Calculated properties

## cubic TaN (Fm-3m), in shear on (001) along [110], other stresses relaxed
r2SCAN results
remark: in r2SCAN the structure is unstable, or nearly so, even before it's strained
length of the most stretched Ta–N bond at 31.5% shear strain: 2.324 Å
length of the most stretched Ta–N bond at 35% shear strain: 2.359 Å
length of the most stretched Ta–N bond at 38.5% shear strain: 2.403 Å
length of the most stretched Ta–N bond at 40.2% shear strain: 2.432 Å
length of the most stretched Ta–N bond at 42% shear strain: 2.465 Å
length of the most stretched Ta–N bond at 42.9% shear strain: 2.486 Å